DFT-PBEsol run on Al₅As₄In₂P₃ in R3m finished: formation energy = -0.4 eV/atom
PET-OMat-S+D3(BJ) (machine-learned potential) run on S₅SeZn₆ in C222 finished: formation energy = -0.8 eV/atom